Calculated properties

r2SCAN+rVV10 predicts that the dimerized Ge(100)-(2×1) surface with one H per dimer atom, after 6.3 O/nm² are adsorbed (1.28 nm² cell) (remark: a rebuilt layer, which a real surface needn't reach; from a provisional projection) has a mean ICOHP of the intact Ge–Ge back bonds before modification, for surface Ge bonded to 2 O of the added atoms of -5.22 eV and an avg. ICOHP (Ge–Ge back bonds, intact), after modification, surface Ge bound to 2 added O of -5.32 eV.